Computed values

crystal	case	theory	result
the fourth intermediate in the aqueous cleavage of the Si-N bond of SiF3-NHSi(OH)3 (a cluster model of silicon nitride) by H3PO4	3 further explicit waters, etchant at 1 mol/L, associative path; at this point: adduct	B3LYP-D4/C-PCM	Si–N(leaving group) distance 2.004 Å
transition state of the gas-phase silylation SiH(N(CH3)2)3 + Si2H6 → CH3N(CH3)SiH(SiH3)N(CH3)CH3 + SiH3N(CH3)2	on the singlet surface	ωB97X-D3(BJ)	Si-N distance (forming bond) 1.88 Å; Mayer bond order (MBO) of the Si–N bond being formed 0.70
fourth intermediate in the aqueous cleavage of the Si-N bond of Si(NH2)2-NH in the ring Si(NH2)2NH(SiH2NH) (a cluster model of silicon nitride) by water (helped by H3PO4)	3 further explicit waters, etchant at 1 mol/L, associative path; at this point: adduct	B3LYP-D4/C-PCM	Si–N(leaving group) distance 1.724 Å; interatomic distance between Si and O in the new bond 1.628 Å; angle θ between the newly formed bond and the bond to the leaving group (LG) 130 degrees
third transition state in the aqueous cleavage of the Si-N bond of Si(NH2)(OH)2-NHSiH3 (a cluster model of silicon nitride) by HF with H3PO4	3 further explicit waters, etchant at 1 mol/L, its parts already together, associative path; at this point: Si-F forms and H transfer	B3LYP-D4/C-PCM	Si–N(leaving group) distance 1.935 Å; magnitude of the imaginary frequency ν‡ 243 1/cm; Si-F distance (forming bond) 2.466 Å; ∠(forming bond, bond to LG) 84 degrees
third saddle point along the aqueous F⁻-mediated Si-N bond breaking of Si(NH2)2(OH)-NHSiH3 (cluster model for silicon nitride)	2 further explicit waters, etchant at 1 mol/L, associative path; at this point: Si-N breaks and H transfer	B3LYP-D4/C-PCM	Si–N(leaving group) distance 2.381 Å; magnitude of the imaginary frequency ν‡ 161 1/cm
intermediate no. 3 in the aqueous reaction of the HF2⁻ anion that cleaves the Si-N bond of SiF3-NHSiH3, a silicon-nitride cluster model	4 further explicit waters, etchant at 1 mol/L, associative path; at this point: adduct	B3LYP-D4/C-PCM	Si–N(leaving group) distance 1.966 Å; interatomic distance between Si and O in the new bond 1.818 Å; angle θ between the newly formed bond and the bond to the leaving group (LG) 89 degrees
aqueous SiF3-NHBH2	before any attack on the bond shown by the dash	B3LYP-D4/C-PCM	Si–N(leaving group) distance 1.688 Å
Si(OH)3-NHSi(NH2)3 in an aqueous medium	reactant, before attack at the bond written as a dash	B3LYP-D4/C-PCM	Si–N(leaving group) distance 1.709 Å
second transition state in the aqueous cleavage of the Si-N bond of SiCl(OH)2-NHSiH3 (a cluster model of nitride with leftover Cl) by HF with HCl	3 further explicit waters, etchant at 1 mol/L, its parts already together, associative path; at this point: Si-N breaks	B3LYP-D4/C-PCM	Si–N(leaving group) distance 2.569 Å; magnitude of the imaginary frequency ν‡ 43 1/cm
the first transition state in the aqueous cleavage of the Si-N bond of Si(CH2SiH3)(OH)2-NHSiH3 (a cluster model of SiCN) by HO2⁻ (keeping its O-O bond)	3 further explicit waters, etchant at 1 mol/L, associative path; at this point: Si-O forms	B3LYP-D4/C-PCM	Si–N(leaving group) distance 1.724 Å; magnitude of the imaginary frequency ν‡ 82 1/cm; Si-O distance (forming bond) 2.506 Å; ∠(forming bond, bond to LG) 77 degrees
the intermediate in the aqueous cleavage of the Si-N bond of Si(NH2)2F-N(SiH3)2 (a cluster model of silicon nitride) by OH⁻ with N(CH3)4⁺	3 further explicit waters, etchant at 1 mol/L, its parts already together, associative path; at this point: adduct	B3LYP-D4/C-PCM	Si–N(leaving group) distance 1.783 Å; interatomic distance between Si and O in the new bond 1.784 Å; angle θ between the newly formed bond and the bond to the leaving group (LG) 94 degrees
fifth transition state in the aqueous cleavage of the Si-N bond of Si(NH2)2(OH)-NHSiH3 (a cluster model of silicon nitride) by HF with acetic acid	3 further explicit waters, etchant at 1 mol/L, its parts already together, associative path; at this point: 2 H transfers	B3LYP-D4/C-PCM	Si–N(leaving group) distance 1.856 Å; magnitude of the imaginary frequency ν‡ 832 1/cm